Simulation summary

## MnNiSn (F-43m), (110) surface, 10.2 Å film
HSE06 results
magnetic moment: 1.41 Bohr magnetons per atom